DFT results

| crystal | space group | functional | calculated band gap [eV] |
|---|---|---|---|
| WTaCN | P-6m2 | HISS | 0.00 |
| ordered MgHf0.5Zr0.5Sb2 | P2/m | HSE | 0.00 |